According to GGA-PBEsol, w-GaN:Gd with Gd at 41.7% of cation sites (fully relaxed, single Ga28Gd20N48 SQS) (remark: the same calculation in HSE06 missed its lab check; 4f levels left out) has a theoretical energy gap (counting any defect levels) of 1.55 eV.
According to HSE06 on r2SCAN+rVV10 geometries, the GaS monolayer supported on a polar α-In2Se3-like Ga2S3 monolayer ((1×1)/(1×1) cell, lattice mismatch taken up by the polar layer, its dipole and fourfold-coordinated side facing GaS) (remark: not checked against measurements) has a theoretical energy gap of 2.23 eV.
According to r2SCAN+rVV10, a 180° domain wall of (100) orientation in Hf0.5Zr0.5O2 in its polar orthorhombic Pca2_1 structure (with the tetragonal pattern kept and the polar layers in register, cations ordered in planes that alternate along b) (remark: not checked against measurements) has a theoretical energy gap (of a single domain, on the supercell's k-mesh) of 4.58 eV, a theoretical energy gap (with the walls, on the supercell's k-mesh) of 4.46 eV, a valence-band offset relative to a single domain of 0.04 eV and a conduction band edge energy referenced to the single-domain conduction band edge of -0.08 eV.
According to HSE06 on r2SCAN+rVV10 geometries, antipolar orthorhombic (Pbca) Hf0.5Zr0.5O2 with Gd on 12.5% of the cation sites and Ta on 12.5% of the cation sites (stress-free, one quasi-random Hf12Zr12Gd4Ta4O64 cell) (remark: not checked against measurements; 4f levels left out) has a theoretical energy gap (counting any defect levels) of 5.03 eV.
At the HSE06 on r2SCAN+rVV10 geometries level, t-HfO2:La (P42/nmc) with 12.5% La on the cation sublattice and 3.12% charge-compensating V_O on the O sublattice (in-plane lattice fixed to the polar phase's (111) plane at 0% biaxial strain, most stable orientation of this phase, one Hf28La4O62 special quasirandom structure) (remark: not checked against measurements; the tetragonal cell is distorted, and is tetragonal only on average; nearer to cubic than to tetragonal) shows a theoretical energy gap (counting any defect levels) of 5.69 eV.
At the DD-PBE0 on r2SCAN+rVV10 geometries level, Sr4Ti3O10 in the Ruddlesden-Popper structure ((001) film at -1% biaxial strain, space group Cmce) (remark: not checked against measurements) shows a theoretical energy gap of 3.55 eV.
According to GGA-PBEsol, t-HfO2:Nd (P42/nmc) with 18.8% Nd on the cation sublattice and 4.69% charge-compensating V_O on the O sublattice (fully relaxed, single Hf26Nd6O61 SQS) (remark: not checked against measurements; the tetragonal cell is distorted, and is tetragonal only on average; nearer to cubic than to tetragonal; 4f levels left out) has a theoretical energy gap (counting any defect levels) of 3.94 eV.
According to r2SCAN+rVV10, the 180° polarization domain wall on (11-20) in wurtzite-structure ZnS (armchair polarity-inversion boundary at -2% biaxial strain across the c axis) (remark: not checked against measurements; small changes of the gap are unreliable) has a theoretical energy gap (of a single domain, on the supercell's k-mesh) of 2.77 eV, a theoretical energy gap (with the walls, on the supercell's k-mesh) of 2.83 eV, a valence-band offset relative to a single domain of 0.01 eV and a conduction band edge energy referenced to the single-domain conduction band edge of 0.06 eV.
At the r²SCAN level, vacancy-compensated Mg-doped Hf0.5Zr0.5O2 (monoclinic, P21/c) with 6.25% Mg on cation sites and 3.12% vacancies on O sites (in-plane lattice fixed to the polar phase's (111) plane at 0% biaxial strain, most stable orientation of this phase, one Hf15Zr15Mg2O62 special quasirandom structure) (remark: not checked against measurements; the monoclinic phase is strongly distorted) shows a theoretical energy gap (counting any defect levels) of 4.31 eV.
At the HSE06 on r2SCAN+rVV10 geometries level, P21/c ZrO2 with 6.25% of the cations replaced by Ga and 6.25% by Nb (fully relaxed, single Zr28Ga2Nb2O64 SQS) (remark: not checked against measurements) shows a theoretical energy gap (counting any defect levels) of 4.61 eV.
At the r²SCAN level, polar orthorhombic HfO2 whose cation sites are 3.12% Y and 3.12% Sc, with 1.56% of the O sites vacant to compensate (fully relaxed, single Hf30YScO63 SQS) (remark: not checked against measurements) shows a theoretical energy gap (counting any defect levels) of 4.00 eV.
According to HSE06 on r2SCAN+rVV10 geometries, non-polar orthorhombic (Pbcn) HfO2 with uncompensated vacancies on 3.12% of the O sites (unstrained Hf32O62 supercell) (remark: not checked against measurements) has a theoretical energy gap (counting any defect levels) of 1.97 eV.
According to r²SCAN, t-ZrO2:La (P42/nmc) with 18.8% La on the cation sublattice and 4.69% charge-compensating V_O on the O sublattice (fully relaxed, single Zr26La6O61 SQS) (remark: not checked against measurements; the tetragonal cell is distorted, and is tetragonal only on average; nearer to cubic than to tetragonal) has a theoretical energy gap (counting any defect levels) of 4.08 eV.
According to HSE06 on r2SCAN+rVV10 geometries, Sc-doped wurtzite AlN (50% of cations replaced), dopants in full columns along [0001] (σ = 0, Al24Sc24N48 cell, uniform +P → layered hexagonal → −P switching) has a theoretical energy gap (at the transition state) of 2.07 eV.
According to r2SCAN+rVV10, Hf0.5Zr0.5O2, orthorhombic, space group Pbcn (No. 60) (in-plane lattice fixed to the polar phase's (001) plane at -3% biaxial strain, most stable orientation of this phase, one Hf16Zr16O64 special quasirandom structure) (remark: not checked against measurements) has a theoretical energy gap of 5.15 eV.
According to HSE06 on r2SCAN+rVV10 geometries, a zb-Al0.75Sc0.25N supercell with Be substituted at 12.5% of the cation positions and 4.17% of the N positions emptied to compensate (fully relaxed, single Al30Sc12Be6N46 SQS) (remark: this method missed its lab check) has a theoretical energy gap (counting any defect levels) of 2.89 eV.